Simulation summary

compound & space group & case & expt. & method & remark & formation energy E$_f$ [eV] \\
\hline
α-cristobalite SiO$_2$ & P4$_1$2$_1$2 & neutral interstitial oxygen, oxygen-rich, 24 atoms/cell & - & DFT (PBEsol) & - & 1.8 \\
diamond-cubic Ge & Fd-3m & neutral Ge vacancy, 32-atom cell, from the pure elements & Ge (Fd-3m): vacancy formation energy 192.9 kJ/mol & DFT (PBEsol) & doubtful & 2.6 \\
Hg$_3$Zn$_2$CdS$_3$Se$_3$ & P31m & neutral antisite mercury on the selenium sublattice, 36-atom cell, chemical potentials of the pure elements & - & MACE-MPA-0+D3(BJ) (machine-learned potential) & - & 2.4 \\
KZnLaH6 & P3m1 & neutral H vacancy (site 2 of 2), 54-atom cell, from the pure elements & - & RPBE & doubtful: it includes the strain energy of another functional's geometry & 0.9 \\
NbWS$_2$Te$_2$ & P$\bar{6}$m2 & neutral sulfur vacancy defect, 24-atom cell, chemical potentials of the pure elements & - & PBE+D3(BJ) & - & 3.1 \\
BaSrMgTeO$_6$ & F$\bar{4}$3m & neutral tellurium vacancy defect, 40-atom cell, chemical potentials of the pure elements & - & SCAN & doubtful: it includes the strain energy of another functional's geometry & 13.9 \\
L11 NiCu & - & neutral nickel vacancy defect, copper-rich, 32 atoms/cell & - & MACE-MPA-0 (machine-learned potential) & - & 1.4 \\
rock-salt PbTe & Fm$\bar{3}$m & neutral interstitial lithium, lead-rich, 32 atoms/cell & - & DFT-LDA & doubtful: it includes the strain energy of another functional's geometry & -0.5 \\
ZnSe & I$\bar{4}$m2 & neutral interstitial zinc, +1.2% biaxial (001) strain, 32-atom supercell, Se-rich conditions & - & WC & doubtful: it includes the strain energy of another functional's geometry & 3.9 \\
LiMn2InTe4 & I-42m & neutral In-on-Mn antisite, 32-atom cell, from the pure elements & - & PET-OMat-S (machine-learned potential) & - & -0.4 \\
TaNbN2 & Pmm2 & neutral Nb-on-Ta antisite, 32-atom cell, from the pure elements & - & AM05 & doubtful: it includes the strain energy of another functional's geometry & 0.0 \\
In$_3$Ga$_2$Al$_3$N$_8$ & P3m1 & neutral nitrogen vacancy defect (site 6 of 8), 48-atom cell, chemical potentials of the pure elements & - & r2SCAN meta-GGA & - & 3.4 \\
ordered NbS$_{0.5}$Se$_{1.5}$ & P$\bar{6}$m2 & neutral interstitial hydrogen, 36-atom cell, chemical potentials of the pure elements & - & PET-MAD-S 1.6 (machine-learned potential) & doubtful: it includes the strain energy of another functional's geometry & -0.5 \\
ReNCl4 & I4 & neutral Re vacancy, 24-atom cell, from the pure elements & - & SevenNet-0 (machine-learned potential) & doubtful: it includes the strain energy of another functional's geometry & 5.8 \\
zinc-blende InAs & F-43m & neutral F interstitial, 32-atom cell, As-rich & - & WC & doubtful: it includes the strain energy of another functional's geometry & -2.2 \\
Ga$_2$AlP$_2$As & P3m1 & neutral interstitial gallium, 24-atom cell, chemical potentials of the pure elements & - & PBE+D3(BJ) & doubtful: it includes the strain energy of another functional's geometry & 3.4 \\
Pb$_5$Sb & R32 & neutral antisite lead on the antimony sublattice, lead-rich, 24 atoms/cell & - & DFT (PBEsol) & - & 0.0 \\
In2Ga2SbAs3 & R3m & neutral As-on-In antisite (next to 3 As and 1 Sb), 32-atom cell, from the pure elements & - & r2SCAN meta-GGA & - & 1.9 \\
CsCl-type RuSi & Pm$\bar{3}$m & neutral silicon vacancy defect, ruthenium-rich, 32 atoms/cell & - & DFT (PBEsol) & - & 0.2 \\
SnGeSi2O8 & Cmmm & neutral Si vacancy, 24-atom cell, from the pure elements & - & DFT (PBE) & - & 12.9 \\
AlB$_2$P$_3$ & Cmc2$_1$ & neutral boron vacancy defect, 72-atom cell, chemical potentials of the pure elements & - & DFT-LDA & doubtful: it includes the strain energy of another functional's geometry & 3.5 \\
rutile-type MgF$_2$ & - & neutral fluorine vacancy defect, +1.5% biaxial (001) strain, 24-atom supercell, Mg-rich conditions & - & DFT (PBE) & - & 1.5 \\
HfTa$_2$ZrSi$_4$ & Pmm2 & neutral antisite hafnium on the tantalum sublattice (site 1 of 2), 32-atom cell, chemical potentials of the pure elements & - & r2SCAN meta-GGA & - & -0.3 \\
AlGa$_2$As$_3$ & I$\bar{4}$m2 & neutral antisite gallium on the aluminum sublattice, 54-atom cell, chemical potentials of the pure elements & - & DFT (PBE) & - & 0.3 \\
ordered In$_{0.5}$Ga$_{0.5}$N & Cm & neutral nitrogen vacancy defect (site 6 of 6), 36-atom cell, chemical potentials of the pure elements & - & PET-OMat-S+D3(BJ) (machine-learned potential) & - & 1.7 \\
benitoite-type BaTiSi$_3$O$_9$ & - & neutral interstitial barium, 28-atom cell, chemical potentials of the pure elements & - & MACE-MPA-0+D3(BJ) (machine-learned potential) & - & -1.2 \\
ordered Hf$_{0.25}$Zr$_{0.75}$O$_2$ & P$\bar{4}$2m & neutral zirconium vacancy defect (site 1 of 2), 24-atom cell, chemical potentials of the pure elements & - & DFT-LDA & doubtful: it includes the strain energy of another functional's geometry & 17.6 \\
Hf4CN3 & R-3m & neutral Hf vacancy (next to 3 C and 3 N), 32-atom cell, from the pure elements & - & r2SCAN meta-GGA & - & 4.5 \\
rock-salt SnSe & - & neutral selenium vacancy defect, selenium-rich, 32 atoms/cell & - & DFT (PBEsol) & doubtful & 2.0 \\
Hf$_2$GeSiTe$_2$ & P$\bar{4}$m2 & neutral antisite silicon on the tellurium sublattice, 24-atom cell, chemical potentials of the pure elements & - & MACE-MPA-0 (machine-learned potential) & - & 1.6 \\
W2Mo3N5 & P-6m2 & neutral N vacancy (next to 6 Mo), 40-atom cell, from the pure elements & - & DFT (PBEsol) & - & 0.6 \\
CdI2-type TiTe$_2$ & - & neutral tellurium vacancy defect, tellurium-rich, 27 atoms/cell & - & vdW-DF-cx & doubtful: it includes the strain energy of another functional's geometry & 2.6 \\